DFT results

compound, system, theory, remark, result
a-Al2O3 (7.2 F/nm²), "surface F atom (bonded to Al; accepting an H bond from O; 0.3 Å above the adsorbate-free surface's top heavy atom) beside intact adsorbed H2O2, adsorbate coverage of 0.90 per nm²", HSE06 ΔSCF on r2SCAN+rVV10 geometries, "its lab check passed, but had no case like this; one small patch, and a learned potential made the glass; the surface is metastable, as it has a lower form; a bond of the surface opens", "core-level F 1s binding energy (from the vacuum level of the adsorbate-free surface, calibrated to one measured line) 691.76 eV"
baddeleyite-type HfO2, "interstitial iron atom (Fe_i), q = +2, S = 2/2, without phonon–carrier scattering, orientational average", r2SCAN + T-matrix and Boltzmann transport, this method missed its lab check on dopants that give free carriers; the defect's scattering is probably a little low; leaves out scattering by the defect's spin or reorientation; the host's anharmonic force constants fit less well than usual, lattice thermal conductivity at 300 K (1e17 defects/cm³) 13.0 W/(m K); lattice thermal conductivity at 300 K (1e18 defects/cm³) 13.0 W/(m K); lattice thermal conductivity at 300 K (1e19 defects/cm³) 12.8 W/(m K); lattice thermal conductivity at 300 K (1e20 defects/cm³) 11.0 W/(m K); lattice thermal conductivity at 300 K (1e21 defects/cm³) 6.17 W/(m K)